DFT results

ordered Hf0.5Zr0.5O2 in Pc, no. 7, gold-for-hafnium substitution, polar orthorhombic phase, Hf and Zr in alternate (001) planes, charge 0, spin 1/2, about C1 symmetry, nucleus: O with 2 Zr at 2.06 to 2.13 Å and 1 Au at 2.20 Å, with the most spin by HSE → smallest-magnitude principal value of the ¹⁷O hyperfine tensor 3.75 MHz, ¹⁷O principal hyperfine coupling constant (middle by magnitude) 4.73 MHz, largest-magnitude principal value of the ¹⁷O hyperfine tensor -217 MHz, A_iso^core(¹⁷O) 63.6 MHz